First-principles data

When the AsCs3Te3(021) surface (C2/c) is calculated with r²SCAN+rVV10, the surface energy is 0.3 J/m2.
When the In3NaS5(010) surface (Pbam) is calculated with r²SCAN, the surface energy is 0.2 J/m2.
We ran r²SCAN on the (110) surface of PtSnO4 (I41md) and found that its surface energy is 1.8 J/m2.
We ran r²SCAN on the AlRuSc2(102) surface (P4/mmm) and found that its surface energy is 1.7 J/m2.
We ran r²SCAN on the B2LaLuO6(001) surface (P21/m) and found that its surface energy is 0.8 J/m2.
When the AgSn3(103) surface (Pmmm) is calculated with r²SCAN (remark: perhaps lowered by a distortion), the surface energy is 0.3 J/m2.
We ran r²SCAN on the (111) surface of GdFePd6 (Fm-3m) and found that its surface energy is 1.4 J/m2.
We ran r²SCAN+rVV10 on the Cu3SbSn2(10-10) surface (P63/mmc) and found that its surface energy is 0.9 J/m2.
We ran r²SCAN on the Al3AsS6(11-22) surface (P63) (remark: may be polar) and found that its surface energy is 0.4 J/m2.
We ran r²SCAN on the BaGa3LaO7(110) surface (Cmm2) and found that its surface energy is 1.4 J/m2.
We ran r²SCAN+rVV10 on the (0001) surface of LiLuZn2Te4 (R3m) and found that its surface energy is 0.4 J/m2.
When the CuP3Si2(10-11) surface (P31) is calculated with r²SCAN+rVV10 (remark: may be polar), the surface energy is 1.2 J/m2.
We ran r²SCAN on the (105) surface of Ag2GaAlTe4 (I-42m) (remark: perhaps lowered by a distortion) and found that its surface energy is 0.3 J/m2.
When the (10-11) surface of Tl2SiF6 (P63mc) is calculated with r²SCAN+rVV10, the surface energy is 0.3 J/m2.
When the As2Ba4Pd(021) surface (Cc) is calculated with r²SCAN+rVV10, the surface energy is 0.7 J/m2.
When the (010) surface of AlSb (Pbam) is calculated with r²SCAN+rVV10, the surface energy is 0.6 J/m2.
We ran r²SCAN on the ordered Cd0.25Zn0.75Te(110) surface (P-43m) and found that its surface energy is 0.3 J/m2.
We ran r²SCAN on the HfO8Pt6(111) surface (Fm-3m) and found that its surface energy is 1.5 J/m2.
When the Al2LiN4Nb(100) surface (P21) is calculated with r²SCAN, the surface energy is 1.8 J/m2.
We ran r²SCAN+rVV10 on the CaIn3N4(111) surface (P-43m) and found that its surface energy is 1.2 J/m2.
When the NiRe3(0001) surface (P63/mmc) (NSP calculation) is calculated with r²SCAN, the surface energy is 3.1 J/m2.
We ran r²SCAN+rVV10 on the (110) surface of HgBeSe2 (I-42d) and found that its surface energy is 0.5 J/m2.
We ran r²SCAN+rVV10 on the (20-1) surface of Na2InAlSn4 (P21) and found that its surface energy is 0.7 J/m2.
We ran r²SCAN+rVV10 on the As3Ba2In2Pt(10-13) surface (P-6m2) and found that its surface energy is 0.8 J/m2.